First-principles data

formula, symmetry, theory, longitudinal wave speed cL in a polycrystal [km s⁻¹], transverse acoustic velocity vT in polycrystalline form [km s⁻¹], Debye temperature from elastic constants [K]
W3Ta8Mo, Immm, PBEsol, 4.419, 2.059, 269.3
Zr2V2SnGe, Imma, r2SCAN, 5.333, 2.611, 331.5
Cu4Hg2SiGeS8, Pm, PBEsol, 4.689, 2.330, 291.2
CoPdNi4, F-43m, MACE-MPA-0 (machine-learned potential), 5.671, 2.786, 404.7